{"formula": "AlN(10-10) with all Al on-top sites singly occupied by NH₂ and all N on-top sites by H", "case": "gain peak (mostly the N-H stretch of weakly hydrogen-bonded NH bonded to three Al) in the infrared difference spectrum (after less before, reacting groups only, field normal to the surface, 20 cm-1 line width) of the step N-H* + HfCl4 → N-HfCl3* + HCl, 0.9 nm² surface cell", "xc": "r2SCAN+rVV10", "remark": "not checked against measurements; noisy force constants; the product may have lower forms", "ΔI_IR gained per cell (equal-height single line) [km/mol]": 32}
{"formula": "Si(110) covered with hydrogen except at the reacting site", "case": "band of the wag of SiH2 bonded to Cl and Ge (one mode per cell) at the reacting site before the step SiH2Cl* → SiH* + HCl(g) (at two bonded surface atoms (Ge-SiH2Cl and Ge-H)), 1.3 nm² surface cell", "xc": "rev-vdW-DF2", "harmonic vibrational frequency [1/cm]": 769}
{"formula": "methylated amorphous SiO2 (a model of SiOCH), with 2.8 Si-CH3 and 1.4 OH per nm²", "case": "PH3 adsorbed, 1.45 nm² cell", "xc": "rev-vdW-DF2//r2SCAN+rVV10", "remark": "not checked against measurements; one patch of a glass that a learned potential made; the slab may have a lower form", "energy of molecular adsorption, with negative values meaning bound [eV]": -0.41}
{"formula": "the gas-phase dissociation CF3COF → CF3 + FCO", "case": "parent molecule: trifluoroacetyl fluoride", "xc": "PBE0-D3(BJ)//ωB97X-D3(BJ)", "remark": "not checked against measurements", "bond strength (BDE, 0 K) [eV]": 3.69}
{"formula": "thermal ALD of Ni2Si on Ni-terminated δ-Ni2Si(100) (axes b < a < c) from Ni(iPr-dad)2, then Si2Cl6, then H2", "case": "doses: 10 Pa for 2 s then 100 Pa for 10 s then 100 Pa for 10 s, with 5 s purges, iPr-dad: 1,4-diisopropyl-1,4-diazabutadiene", "xc": "a mean-field microkinetic model on optB88-vdW//rev-vdW-DF2 (worse than guessing on published processes)", "remark": "this model missed its lab check; growth from the precursor alone may be false; the model has no sink for the precursor's carbon, so any that stays limits growth; no sign that the precursor is stable; some by-products' volatility is assumed", "maximum deposition temperature within the ALD window, scanned from 50 to 400 °C [°C]": 250}
{"formula": "gaseous HNO3", "case": "name: nitric acid", "xc": "ωB97M-V//ωB97X-D3(BJ)", "energy change on geometry relaxation after vertical ionization of the neutral (cation breaks into loosely associated fragments) [eV]": -1.17}
{"formula": "RhSi", "sg": "Pnma", "case": "vacancy-mediated Rh self-diffusion jump, jump distance 2.84 Å, fractional displacement (-0.5, 0, -0.1)", "xc": "DFT-PBEsol", "remark": "not checked against measurements", "migration barrier [eV]": 2.64}
{"formula": "parallel bilayer InSe sliding from the AbbA BccB to the AbbA CaaC configuration", "case": "compressed along the stacking direction at 1 GPa, stacking written bottom first, anions in caps", "xc": "rev-vdW-DF2", "remark": "the same calculation in r2SCAN+rVV10 missed its lab check; sensitive to the choice of valence shells", "shear domain-wall width w from the Frenkel-Kontorova (FK) model [nm]": 2.67}
{"formula": "loss of one H atom from adsorbed CH₃CH₂C(C)O to the Mo(321) surface, leaving CH₃CHC(C)O* and H*", "xc": "optB88-vdW//rev-vdW-DF2", "remark": "the same calculation in rev-vdW-DF2 missed its lab check", "activation energy from the adsorbed reactant [eV]": 0.59}
{"formula": "CdS", "sg": "P63mc", "case": "slip by 1/3[-12-10] on (10-10), between atomic planes 2.35 Å apart, under 2% tensile biaxial strain in the plane", "xc": "HSE06 on r2SCAN geometries", "remark": "not checked against measurements", "unstable stacking energy, atoms relaxed laterally as well as along the fault normal [mJ/m²]": 619}
{"formula": "aqueous conversion of [ZnF3(H2O)2]⁻ (trigonal bipyramidal, singlet) to [ZnF3(H2O)]⁻ (tetrahedral, singlet)", "case": "atom balance closed with H2O(liq)", "xc": "ωB97M-V/SMD//B3LYP-D4 with 12 explicit outer waters and a learned potential's vibrations", "remark": "not checked against measurements; unsure by about 10 kJ/mol", "change in standard Gibbs free energy at 25 °C [kJ/mol]": 21.0}
{"formula": "ZrSi₂", "sg": "Cmcm", "case": "Zr self-interstitial (Zrᵢ)", "xc": "RPBE", "remark": "the same calculation in r2SCAN missed its lab check on diffusion in compounds; a lower path may exist", "energy barrier for migration in the a direction, E_m [eV]": 0.65, "activation energy for diffusion along a (formation + migration), stoichiometric crystal at 300 °C [eV]": 6.45, "E_sp − E_unrec (∥ a), saddle point minus unreconstructed defect [eV]": 0.65, "activation energy for migration along [010] [eV]": 3.99, "E_f + E_m for diffusion along [010], stoichiometric crystal at 300 °C [eV]": 9.79, "transition-state energy for migration along the b axis, referenced to the unreconstructed defect [eV]": 3.99}
{"formula": "YPd", "sg": "Cmcm", "case": "r²SCAN geometry, a < c < b setting", "xc": "HSE06 + Boltzmann transport with a constant mean free path", "remark": "not checked against measurements", "relative resistivity change in a transverse magnetic field (orbital effect, averaged over three axes, B times mean free path of 100 T nm) [%]": 0.55, "relative resistivity change in a transverse magnetic field (orbital effect, averaged over three axes, B times mean free path of 1000 T nm) [%]": 21, "orbital LMR at B × MFP = 100 T nm (mean of three axes) [%]": 0.27, "orbital LMR at B × MFP = 1000 T nm (mean of three axes) [%]": 12}
{"formula": "amorphous In-Ga-Zn-O (In:Ga:Zn = 2:1:2)", "case": "Zn atom (bonded to 4 O; 1.97 Å from the defect) at an O vacancy (charge 0; the missing O was bonded to 2 Ga and 1 Zn; nearest metals Ga at 1.4 Å, Ga at 1.7 Å, Zn at 2.0 Å, Zn at 3.0 Å and In at 3.2 Å)", "xc": "DFT-r2SCAN", "remark": "not checked against measurements; a learned potential made the glass; with the core hole its sign may differ", "initial-state Zn 1s core-level binding energy shift relative to the Zn average in the defect-free film [eV]": 0.66, "Zn 1s binding energy shift in the initial-state approximation, relative to the same atom without the defect [eV]": 0.33}
{"formula": "sapphire (Al₂O₃)", "case": "pair made of a N atom occupying an O lattice site and a vacancy on the O sublattice (N_O–V_O), charge state -1, C1 symmetry", "xc": "PBEsol at r2SCAN's lattice", "⟨d(N–Al)⟩ over 4 Al neighbors of the defect N [Å]": 1.858}
{"formula": "the gas-phase dissociative electron attachment e⁻ + SnHI2 → SnI2 + H⁻", "xc": "CCSD(T)//ωB97X-D3(BJ)", "remark": "not checked against measurements", "thermochemical threshold at 0 K [eV]": 0.47}
{"formula": "gaseous P(OEt)2", "case": "name: diethoxophosphorus", "xc": "ωB97M-V without VV10//ωB97X-D3(BJ)", "remark": "not checked against measurements", "mean static electronic polarisability [Å^3]": 13.0}
{"formula": "gaseous InH2(NEtMe)", "case": "name: (ethylmethylamido)dihydridoindium", "xc": "binary-encounter-Bethe (BEB) theory on Hartree-Fock orbitals with an ωB97M-V threshold", "remark": "not checked against measurements", "Maxwellian electron-impact ionization rate coefficient at T_e = 2 eV [m³/s]": 6.2e-16, "Maxwellian electron-impact ionization rate coefficient at T_e = 3 eV [m³/s]": 3.9e-15, "Maxwellian electron-impact ionization rate coefficient at T_e = 5 eV [m³/s]": 2.2e-14, "Maxwellian electron-impact ionization rate coefficient at T_e = 10 eV [m³/s]": 1.1e-13}
{"formula": "gaseous RuCpCl(CO)2", "case": "name: dicarbonylchloro(cyclopentadienyl)ruthenium", "xc": "ωB97M-V without VV10//ωB97X-D3(BJ)", "remark": "not checked against measurements", "mean static electronic polarisability [Å^3]": 19.0}
{"formula": "monoclinic HfO₂", "sg": "P2₁/c", "case": "pair made of an Al atom occupying a Hf lattice site and a Li interstitial defect (Al_Hf–Liᵢ), most stable configuration of each charge state", "xc": "DFT-HSE06", "remark": "the supercell may bias an open shell's anisotropy; not checked against measurements", "defect level E(+1/0) − E_v, hydrostatic strain with ΔV/V₀ = -1.5% [eV]": 0.616, "defect level E(+1/0) − E_v, hydrostatic strain with ΔV/V₀ = +1.5% [eV]": 0.687, "CTL (+1/0) referenced to the valence band edge, -2% in-plane biaxial strain on (001) [eV]": 0.638, "CTL (+1/0) referenced to the valence band edge, +2% in-plane biaxial strain on (001) [eV]": 0.711, "Fermi level above E_V at which the stable charge state changes between +1 and 0, at -1% strain under uniaxial stress along [100] [eV]": 0.673, "Fermi level above E_V at which the stable charge state changes between +1 and 0, at +1% strain under uniaxial stress along [100] [eV]": 0.615}
{"formula": "amorphous In-Ga-Zn-O (In:Ga:Zn = 4:1:1)", "case": "O atom (bonded to 3 In and 1 Ga at 2.05 to 2.42 Å), quenched, defect-free, sample ID 3", "xc": "DFT-r2SCAN", "remark": "such values missed their lab check; a learned potential made the glass", "¹⁷O C_Q [MHz]": -2.66, "asymmetry η_Q of the quadrupole coupling tensor": 0.36}
{"formula": "the gas-phase dissociation EtCOMe⁺ → CH3CO⁺ + C2H5", "case": "parent molecule: 2-butanone", "xc": "ωB97M-V//ωB97X-D3(BJ)", "remark": "not checked against measurements", "dissociation energy (T = 0 K) [eV]": 1.06}
{"formula": "reaction TiBr4(g) + 7/2 [AlI3]2(g) + 13/2 H2(g) → Al3Ti(s) + 4 AlBrI2(g) + 13 HI(g)", "xc": "ωB97M-V with measured sublimation enthalpies and rev-vdW-DF2's formation energy of the solid", "remark": "this method missed its lab check", "ΔH_rxn(298 K) [eV]": 13.79}
{"formula": "Ru", "sg": "P6₃/mmc", "case": "free-standing (0001) slab, 1.71 nm thick,, 8 atomic planes, ordered array of 7.9 N adatoms per nm² on the upper surface", "xc": "DFT-r2SCAN", "remark": "this method missed its lab check on elements' work functions", "average work function of the top and bottom surfaces [eV]": 5.45}